First-principles data

Sn4Pt (space group Ccce) was studied in DFT (PBEsol), where its bulk modulus equals 73 GPa.
NbTi2Ge2 (space group P4/mbm) was studied in DFT (r2SCAN), where its shear modulus equals 93 GPa and its Young's modulus equals 232 GPa.